Simulation summary

| Crystal | Space group | Functional | Volume per atom [Å^3/atom] |
|---|---|---|---|
| Co3Ru2Si5 | C2/m | DFT (PBEsol) | 11 |
| Al2BIn2P5 | I-4m2 | r2SCAN+SOC | 20 |